First-principles data

At the r2SCAN+rVV10 level, CuZn(110)/HfO₂(101) (tetragonal zirconia type) (remark: this method failed a lab check: a work of adhesion's change between two substrates) shows an ideal work of separation of 0.73 J/m^2, a metal–substrate work of adhesion Wa (not exceeding 2σ_metal) of 0.73 J/m^2 and a contact angle θ of 123 °.

According to r2SCAN+rVV10, a CuBr(100)/cubic ZnS(100) junction, coincidence cell 2 has a work of separation W_sep of 1.70 J/m^2, a shortest cross-interface distance d_min of 2.17 Å and a dipole-induced energy shift at the interface of -0.22 eV.

According to r2SCAN+rVV10, K(110)/MoSi-terminated W5Si3-structured Mo₅Si₃(110) has an ideal work of separation of 1.19 J/m^2, a metal–substrate work of adhesion Wa (not exceeding 2σ_metal) of 0.26 J/m^2, a contact angle θ of 0 ° and an equilibrium interfacial distance d0 of 2.62 Å.

According to r2SCAN+rVV10, an YRh₂(110)/LuNiSb(110) junction (remark: this method failed a lab check: work of separation) has an ideal work of separation of 2.94 J/m^2.

At the r2SCAN+rVV10 level, a PdSb₂(100)/BAsO₄(100) junction (remark: this method failed a lab check: work of separation) shows an ideal work of separation of 0.26 J/m^2.

According to r2SCAN+rVV10, CuAu(101)/B-terminated aluminium diboride-structured TiB₂(0001) has an ideal work of separation of 3.19 J/m^2, a metal–substrate work of adhesion Wa (not exceeding 2σ_metal) of 2.81 J/m^2, a contact angle θ of 0 ° and an equilibrium interfacial distance d0 of 2.04 Å.

According to r2SCAN+rVV10, a CaSb₂O₆(101̄1)/TlErS₂(0001) junction has an ideal work of separation of 0.28 J/m^2, a shortest film–substrate distance of 2.80 Å and a dipole-induced potential shift at the interface of 0.14 eV.

At the r2SCAN+rVV10 level, CuPd(110)/rock salt-structured LiCl(110) (remark: this method failed a lab check: a work of adhesion's change between two substrates) shows an ideal work of separation of 0.69 J/m^2, a metal–substrate work of adhesion Wa (not exceeding 2σ_metal) of 0.69 J/m^2 and a contact angle θ of 130 °.

According to r2SCAN+rVV10, P63/mmc V2AlC(0001) on Fd-3m ZnGa2O4(111) (remark: this method failed a lab check: work of separation) has an ideal work of separation of 3.43 J/m^2.

At the r2SCAN+rVV10 level, a RuAs₂(010)/CsGeI₃(112̄0) junction shows an ideal work of separation of 0.67 J/m^2, a shortest film–substrate distance of 2.60 Å and a dipole-induced potential shift at the interface of -0.43 eV.

According to r2SCAN+rVV10, F-43m YNiBi(110) on Fm-3m ThO2(110) has an ideal work of separation of 1.00 J/m^2, a shortest film–substrate distance of 2.23 Å and a dipole-induced potential shift at the interface of 2.15 eV.

According to r2SCAN+rVV10, Pmc21 ScAlN2(110) [wurtzite (10-10)] on P-4m2 AlGaAs2(100) [zincblende (110)] has an ideal work of separation of 1.26 J/m^2, a shortest film–substrate distance of 1.88 Å and a dipole-induced potential shift at the interface of -1.65 eV.

According to r2SCAN+rVV10, Pm-3m Ca3SnO(110) on Fm-3m Rb2S(111) has an ideal work of separation of 0.63 J/m^2, a shortest film–substrate distance of 2.71 Å and a dipole-induced potential shift at the interface of 1.48 eV.

At the r2SCAN+rVV10 level, a LaLuO₃(001)/InOF(101) junction shows an ideal work of separation of 2.12 J/m^2, a shortest film–substrate distance of 2.09 Å and a dipole-induced potential shift at the interface of -1.36 eV.

At the r2SCAN+rVV10 level, an AlP(110)/Sb₂S₃(100) junction shows an ideal work of separation of 0.46 J/m^2, a shortest film–substrate distance of 2.38 Å and a dipole-induced potential shift at the interface of 0.69 eV.

According to r2SCAN+rVV10, a cubic ZrO₂(111)/MgS(100) junction has an ideal work of separation of 0.58 J/m^2, a shortest film–substrate distance of 2.02 Å and a dipole-induced potential shift at the interface of -0.02 eV.

According to r2SCAN+rVV10, CuAu(101)/B-type pentoxide-structured Ta₂O₅(111) (remark: this method failed a lab check: a work of adhesion's change between two substrates) has an ideal work of separation of 0.70 J/m^2, a metal–substrate work of adhesion Wa (not exceeding 2σ_metal) of 0.70 J/m^2 and a contact angle θ of 120 °.

At the r2SCAN+rVV10 level, an InP(110)/CuAlTe₂(110) junction, coincidence cell 3 shows a work of separation W_sep of 0.63 J/m^2, a shortest cross-interface distance d_min of 2.26 Å and a dipole-induced energy shift at the interface of 0.01 eV.

At the r2SCAN+rVV10 level, a TaSi₂(101̄0)/Nb₂O₅(001) junction (remark: this method failed a lab check: work of separation) shows an ideal work of separation of 1.84 J/m^2.

According to r2SCAN+rVV10, a BaWO₄(112)/SrH₂(100) junction has an ideal work of separation of 0.94 J/m^2, a shortest film–substrate distance of 2.00 Å and a dipole-induced potential shift at the interface of -0.52 eV.

At the r2SCAN+rVV10 level, Pm-3m YAg(100) on Cmcm ZrSi2(010) shows an ideal work of separation of 4.10 J/m^2, a shortest film–substrate distance of 2.93 Å and a Φ(YAg) − Φ(ZrSi₂) of -2.18 eV.

According to r2SCAN+rVV10, a BaSiF₆(112̄0)/RbErO₂(0001) junction has an ideal work of separation of 0.21 J/m^2, a shortest film–substrate distance of 2.94 Å and a dipole-induced potential shift at the interface of -0.04 eV.

According to r2SCAN+rVV10, a CoSi(100)/Tl₂PtCl₆(100) junction (remark: this method failed a lab check: work of separation) has an ideal work of separation of 0.56 J/m^2.

According to r2SCAN+rVV10, a SrMg₂N₂(0001)/CuAlS₂(101) junction has an ideal work of separation of 1.38 J/m^2, a shortest film–substrate distance of 1.79 Å and a dipole-induced potential shift at the interface of -2.57 eV.